DFT results

Crystal, Symmetry, Method, Formation energy [eV per atom]
monoclinic CeCsP2S6, P21/c, r2SCAN+rVV10, -1.18
monoclinic CoFe4, C2/m, r2SCAN, -0.08
monoclinic SiICl2, C2/m, r2SCAN+rVV10, -1.03
trigonal IrPbRbBr6, P-31c, r2SCAN+rVV10, -0.90
cubic ZnFe4Ta, F-43m, r2SCAN, 0.00
RbYZnSe3, Cmcm, r2SCAN+rVV10, -1.64
monoclinic FeAg2K3F9, C2/m, r2SCAN+U, -2.39
trigonal Al2Rh3Mg, P-3m1, r2SCAN, -1.01
YFe4Sb12, Im-3, r2SCAN, -0.08
trigonal AcH2I, P-3m1, r2SCAN+rVV10, -1.12
CUBICON-type VNa3P3O9N, -, r2SCAN+U, -2.38
tetragonal ordered Hf0.5Zr1.5Ag, P4mm, r2SCAN, -0.10